Simulation summary

crystal  space group  case  theory  remark  result
CoAuIn₃  P3m1, trigonal  indium-site lead (Pb_In) (9-fold site), 1/18 substitution  BLYP  -  DOS near EF (about ±0.4 eV) 0.422 states/eV per atom
Mg₃HgSe₄  P4̄3m, cubic  -  r²SCAN  -  reciprocal of the direction-averaged inverse hole effective mass 0.427 m₀; Voigt–Reuss–Hill shear modulus 16.67 GPa; isotropic Young's modulus in the Voigt–Reuss–Hill (VRH) scheme 45.01 GPa; elastic constant C11 62.64 GPa; elastic constant C12 43.80 GPa; elastic constant C44 24.42 GPa
TiSn₂S₆  R3̄, rhombohedral  atomically thin sheet, layer count 2  HSE06+D3  doubtful: the cells may differ in a second way, such as a distortion that only some of them made, so their differences needn't come from the stated change  EA 5.97 eV
PtPd2Te6  R-3  (10-11) surface, 11.3 Å film  HSE06  -  theoretical bandgap 0.00 eV
(100) Y₂Pd₂In surface  P4/mbm, tetragonal  7.7 Å thick film  HISS  -  theoretical bandgap 0.00 eV
CaCuPtGe₂  I4̄m2, tetragonal  neutral platinum on the germanium site (Pt_Ge), 25-atom supercell  HISS  -  DOS near EF (about ±0.4 eV) 0.323 states/eV per atom
La₂Ni₂Sn  P4/mbm, tetragonal  neutral lanthanum vacancy (V_La), 30-atom supercell  LDA  -  DOS near EF (about ±0.4 eV) 0.747 states/eV per atom
(100) BaCdAsF surface  P4/nmm, tetragonal  6.6 Å thick film  WC  doubtful: it includes the strain energy of another functional's geometry  surface energy γ 0.79 J m⁻²
BaPdZn2  R3m  -  LDA  -  DOS near EF (about ±0.4 eV) 0.514 states/eV per atom
TaSnSe₂  P6₃/mmc, hexagonal  -  r2SCAN+SOC  doubtful  DOS near EF (about ±0.2 eV) 0.384 states/eV per atom
Y₄Ag  I4/m, tetragonal  silver-site lead (Pb_Ag), 1/5 substitution  GGA-PBEsol  -  substitutional energy -0.42 eV
SnSTe  C2  neutral Te vacancy, 36-atom cell  HSE06  -  avg. 1NN radial relaxation around the defect (+ outward, − inward) -0.397 Å; largest atomic shift in the host crystal 0.859 Å
VS₂N₃Cl₂  P1̄, triclinic  neutral nitrogen vacancy (Vac_N) (next to 2 S), 32-atom supercell  r2SCAN+D3(BJ)  -  avg. 1NN radial relaxation around the defect (+ outward, − inward) -0.337 Å; largest atomic shift in the host crystal 0.614 Å
(100) Cs₂VF₄ surface  I4/mmm, tetragonal  8.5 Å thick film  r2SCAN+D3(BJ)-ATM  not the ground state  IP 1.45 eV
Ta₃WRu₂  P4/mmm, tetragonal  -  r2SCAN+SOC  -  theoretical bandgap 0.00 eV
beta-Y₂Si₂O₇  C2/m, monoclinic  yttrium-site tin (Sn_Y), 1/6 substitution  HSEsol  -  theoretical largest gap near EF 3.142 eV; theoretical electronic gap between occupied and empty levels 1.276 eV; net spin magnetisation per cell 1 Bohr magnetons; maximum local spin moment 0.253 Bohr magnetons
VZrCN  R3̄m, rhombohedral  neutral zirconium on the vanadium site (Zr_V), 32-atom supercell, elemental reference states  r²SCAN  -  formation energy E_f -1.68 eV
(101̄1) Sn₄SbP₂ surface  R3̄m, rhombohedral  10.5 Å thick film  GGA-PBEsol  -  E_vac − EF 4.58 eV
NbMo  P4/nmm  (100) surface, 6.8 Å film  HSEsol  -  theoretical bandgap 0.00 eV
(110) ScHfGe₄ surface  Amm2, orthorhombic  8.0 Å thick film  GGA-PBEsol  -  theoretical bandgap 0.00 eV
CoNi₃Ge₂Si₂  Amm2, orthorhombic  neutral silicon vacancy (V_Si) (10-fold site), 32-atom supercell, elemental reference states  HSE06  doubtful: it includes the strain energy of another functional's geometry  formation energy E_f 2.78 eV
NaAgV₂O₄F₄  P2/c, monoclinic  neutral copper interstitial (Cuᵢ), 48-atom supercell, elemental reference states  N12  doubtful: it includes the strain energy of another functional's geometry  formation energy E_f 1.36 eV
Rb₂TeBr₃ClI₂  Cm, monoclinic  -  r²SCAN  -  cell volume per atom 38.4 A^3/atom
Ge₇Si₉  Cm, monoclinic  neutral silicon vacancy (V_Si) (site 3 of 9), 48-atom simulation cell, Si-rich chemical potentials  LDA  doubtful: it includes the strain energy of another functional's geometry  formation energy E_f 3.14 eV
La₂Cu₂O₅  Pbam, orthorhombic  lanthanum-site barium (Ba_La), 1/8 substitution  r²SCAN  -  DOS near EF (about ±0.4 eV) 0.228 states/eV per atom
weberite-type Na₂Te₂O₇  -  sodium-site silver (Ag_Na) (site 1 of 2), 1/8 substitution  r²SCAN  -  net spin magnetisation per cell 0.000 Bohr magnetons; maximum local spin moment 0.000 Bohr magnetons
(0001) Ni₃S₂ surface  R32, rhombohedral  7.0 Å thick film  GGA-PBEsol  -  E_vac − EF 5.35 eV
(110) Fe₇Co surface  Fmmm, orthorhombic  7.9 Å thick film  EAM (force field)  -  surface energy γ 1.35 J m⁻²
Na₂TiTeO₆  R3, rhombohedral  neutral titanium vacancy (V_Ti), 40-atom supercell  r²SCAN  -  avg. 1NN radial relaxation around the defect (+ outward, − inward) 0.184 Å; largest atomic shift in the host crystal 0.241 Å
CuV2O6  P-1  (110) surface, 6.4 Å film  r²SCAN  -  IP 7.66 eV
Nb₂Pt₃S₈Se₂  P3̄m1, trigonal  neutral selenium vacancy (V_Se), 45-atom supercell, elemental reference states  HSE06+D3(BJ)  doubtful: it includes the strain energy of another functional's geometry  formation energy E_f 1.79 eV
CuInSnTeSe₃  P1, triclinic  -  HSE06  -  average distance between Se and its 3 nearest neighbours 2.551 Å